La3Rh2ZnGa2 [Ima2] | GGA-PBEsol | average volume per atom: 22.2 Å^3/atom
SrAg2Ga3 [P6/mmm] | PET-OMat-S (machine-learned potential) | frequency of the lowest Γ-point optical mode (negative values denote imaginary frequencies): 14.72 cm⁻¹